| Formula | Symmetry | Case | Theory | Largest displacement of a host atom [Å] |
|---|---|---|---|---|
| InOY3 | P63/mmc | neutral H at an interstitial site, 30-atom cell | r²SCAN | 0.107 |
| BiBr6Li2Na | R3 | neutral Bi self-interstitial, 40-atom cell | r²SCAN | 2.373 |
| Cl6LiRbTe | P312 | neutral Rb self-interstitial, 27-atom cell | r²SCAN | 0.400 |
| CdF6GaIn | P312 | neutral F self-interstitial, 27-atom cell | r²SCAN | 0.598 |